DFT results

With hybrid DFT (HSE06), we obtain for cobalt(III) fluoride (space group C2/m, no. 12) a calculated minimum direct energy gap of 4.14 eV, a density of 3.64 g/cm3 and an E_hull (compound itself excluded from the hull) of -163 meV per atom. As measured, CoF3 (phase not stated) has a density of 3.88 g/cm³ (hexagonal crystals).
With r²SCAN+rVV10, we obtain for Al4Ge3SiSe4 (space group P3m1) a density of 3.86 g/cm3, an E_hull (compound itself excluded from the hull) of 33 meV per atom and a crystal binding energy relative to isolated atoms of 4.12 eV atom⁻¹.
With DFT (r2SCAN), we obtain for W2Ga5 (space group P4/mbm) (no spin) an enthalpy of formation of 0.0 eV atom⁻¹.
Calculations on Pd2AuGaO5 (space group P21/m) with r²SCAN+rVV10 yield a net spin moment of 0.0 μB per atom.
With DFT (r2SCAN), we obtain for As3BiNi4 (space group Cmcm, no. 63) a volume of 15 Å3/atom.
Calculations on ScHfPt6 (space group P4/mmm) with DFT (r2SCAN) yield a net spin moment of 0.0 μB per atom.
With DFT (r2SCAN), we obtain for CuMoRu2 (space group Cmcm, no. 63) an enthalpy of formation of 0.1 eV atom⁻¹.
With DFT (r2SCAN), we obtain for Ta2MoN (space group P21/m) a net spin moment of 0.0 μB per atom.
With DFT (r2SCAN), we obtain for Bi6NaZn (space group R-3m, no. 166) a density of 8.27 g/cm3, an E_hull (compound itself excluded from the hull) of 36 meV per atom, a crystal binding energy relative to isolated atoms of 2.10 eV atom⁻¹ and a D(EF) of 0.20 per eV per atom.
With r²SCAN+U, we obtain for Ni7O8 (space group Fm-3m, no. 225) a largest atom-resolved magnetic moment of 1.66 μB, a saturation magnetic polarisation Js of 0.00 T and an energetic preference for ferromagnetism over the lowest-lying alternative ordering of -107 meV per magnetic atom.
With DFT (r2SCAN), we obtain for CoNa2NiO4 (space group C2/c, no. 15) a shear modulus G of 91 GPa and a Young's modulus of 228 GPa.
With r²SCAN+U, we obtain for BMnO4Sr (space group Pnma, no. 62) a density of 4.36 g/cm3 and an E_hull (compound itself excluded from the hull) of -20 meV per atom.
With r²SCAN+U, we obtain for MoO4Sr2 (space group Cmce, no. 64) (nonmagnetic calculation) a density of 5.63 g/cm3 and a D(EF) of 0.447 per eV per atom.
Calculations on the (2 1 0) SrI2-type calcium dichloride surface with DFT (r2SCAN) yield a surface energy σ of 0.3 J/m2.
Calculations on YNiNbO5 (space group P21/c) with r²SCAN+U yield a net spin moment of 0.0 μB per atom.
With DFT (r2SCAN), we obtain for NiP2Zn (space group P-3m1, no. 164) an E_hull (compound itself excluded from the hull) of 199 meV per atom and a D(EF) of 0.41 per eV per atom.